DFT results

| Compound | Case | Method | Remark | Result |
|---|---|---|---|---|
| silicon (100) (clean p(2×2) buckled-dimer starting surface, added fluorine coverage 13.5 nm⁻²) | one impact of a neutral 5 eV F atom, along the surface normal, aiming point 0.1 Å from the uppermost Si atom, trajectory missing F 0.8 Å above the top by 1.30 Å and F 0.6 Å above the top by 1.50 Å, 0 K slab, at the instant of maximum force on the projectile | RPBE on r²SCAN geometries | not checked against measurements; one trajectory, not a mean | E_pot − E_pot(slab at rest, projectile at ∞) 1.08 eV |
| supported Co2 cluster on SiO2(101) in the α-cristobalite phase, terminated with 4.9 Si-H groups/nm² | adsorption only, no surface reaction | r²SCAN+rVV10 | this method missed its lab check; rests on an intact structure that is metastable against reacting with the surface; the flat form may be barely stable, or a saddle | E(heaped or upright) − E(flat-lying) 0.13 eV |
| clean Ge(001)-(2×1) surface | reaction Ga (second layer) + Ge (top layer) → Ga (top layer) + Ge (second layer) (direct exchange between the top two layers; the two bonded atoms swap places directly, with no adatom or vacancy to help), slab model with a 2.56 nm² lateral cell | RPBE//r²SCAN+rVV10 | not checked against measurements | backward barrier, largest climb from a minimum to a saddle 1.21 eV |
| decomposition of SiH2I2* to SiH2I* + I* on the Ni/Si termination of NiSi(111) in the presence of preadsorbed nickel (7.8 atoms/nm²) | slab area 1.16 × 10⁻¹⁴ cm² per cell | optB88-vdW//rev-vdW-DF2 | not checked against measurements; the surface itself rearranges; an adsorbate has partly split; an adsorbed state may be short-lived; it may split as it lands; a bond is so stretched that an adsorbate may be little more than its pieces | ΔrE for separately adsorbed species -0.35 eV |
| unsaturated bond on a Si atom bonded to three C atoms, close to the interface of Al2O3 on 4H-SiC(0001) | 0.9 Å into the 4H-SiC from interface 1, the Si face, (0001), of 4H-SiC against Al2O3, total charge 0, reaction: Si-H → bare Si + H on a nearby anion | r²SCAN + transition-state theory with a kT/h prefactor | one path at one site in one model; the same calculation in HSE06 missed its lab check | log10 of the forward rate constant (s⁻¹) from the ZPE-corrected barrier at 125 °C -16.4; log10 of the forward rate constant (s⁻¹) from the ZPE-corrected barrier at 400 °C -4.2 |
| polar orthorhombic (Pca21) ZrO2 with Ce on 6.25% of the cation sites | in-plane lattice fixed to the polar phase's (111) plane at +1% biaxial strain, most stable orientation of this phase, one Zr30Ce2O64 special quasirandom structure | r²SCAN+rVV10 | not checked against measurements | film energy relative to the polar orthorhombic phase (Pca2_1) film 0.0 meV per formula unit |
| single S atom on free-standing nanoporous graphene (one hexagon of six C atoms removed, 6 pore-edge atoms substituted by N) | - | rev-vdW-DF2 on r²SCAN+rVV10 geometries | barely checked against measurements | change in adsorption energy from the pristine sheet to the deepest site, negative if more strongly bound -1.19 eV |
| β-carborundum | nearest-neighbor Al_Si–B_C pair, 3C polytype, charge -1, spin 1/2, about C3v symmetry, nucleus: Si with 4 C at 1.87 to 1.89 Å, 4.66 Å from the atom with the most spin, mean of 3 alike | HSE06 | - | ∫(ρ↑ − ρ↓) dV over the atom's Voronoi cell 0.006 electrons; spin-up minus spin-down s occupation in the atom's PAW sphere 0.001 electrons; net p-electron spin within the atom's projector augmented-wave sphere 0.003 electrons; Nd↑ − Nd↓ in the atom's PAW sphere 0.001 electrons |